Simulation summary

[r2SCAN] Pd8Si2Bi (C2/m): calculated electronic band gap E_g with SOC included = 0.00 eV
[r2SCAN] GaAu4Mg5 (P4/mmm): calculated electronic band gap E_g with SOC included = 0.00 eV
[r2SCAN] ZnAuAgBa2 (P21/m): calculated electronic band gap E_g with SOC included = 0.00 eV
[HSE06] SnPdSe (Pca21): calculated electronic band gap E_g with SOC included = 0.00 eV
[r2SCAN] Zr2AmEuO7 (Imma): calculated electronic band gap E_g with SOC included = 0.00 eV
[r2SCAN] NpBaCs2O6 (Fm-3m): calculated electronic band gap E_g with SOC included = 0.00 eV
[HSE06] CsN2H6Te (C2/c): calculated electronic band gap E_g with SOC included = 0.00 eV
[r2SCAN] AuMgCa (I4/mmm): calculated electronic band gap E_g with SOC included = 0.00 eV